Simulation summary

Crystal  Space group  Case  Method  DOS within ~0.2 eV of EF [states/eV per atom]
Ti3Sn  Cmcm  (110) surface, 15.0 Å film  LDA  1.316